Formula & Case & Functional & Remark & Activation barrier relative to the adsorbed reactant [eV] & Reverse E_a relative to isolated adsorbed products [eV] & E_TS relative to the gas-phase reactant [eV] & ΔE_TS relative to the clean surface (gas-phase reference for both) [eV] \\
\hline
reaction CH3OH* → CH3* + OH* on Ru(0001) precovered with 5.9 CH3 per nm² & 1.02 nm² cell & rev-vdW-DF2 & this method missed its lab check on clean surfaces' barriers & 1.62 & 2.31 & 1.16 & 0.24 \\